Computed values

a bilayer of MoSSe (Se-Mo-S from the bottom) on MoSSe (S-Mo-Se from the bottom) in AbA AbA stacking, at +4% biaxial strain, sites lettered from the bottom, anions in capitals; optB86b-vdW (remark: not checked against measurements; sensitive to the choice of valence shells); total energy referenced to the AbA BcB-stacked structure: 79.12 meV per unit cell; interlayer distance between facing atomic planes: 3.803 Å
bilayer of H-MoSTe (S-Mo-Te from the bottom) on H-MoSTe (Te-Mo-S from the bottom) with its upper layer shifted 1/6 of the cell's long diagonal from AbA AbA stacking, sites lettered from the bottom, anions in capitals, AbA BcB is at 1/3; r²SCAN+rVV10 (remark: not checked against measurements); total energy referenced to the AbA BcB-stacked structure: 54.83 meV per unit cell; interlayer distance between facing atomic planes: 3.378 Å; potential step ΔV (upper minus lower vacuum): -13.3 mV